compound  functional  remark  thermochemical reaction threshold ΔE(0 K) [eV]
gas-phase electron-impact dissociative ionization e + CaF₂ → CaF⁺ + F + 2e  ωB97M-V//ωB97X-D3(BJ)  not checked against measurements  11.77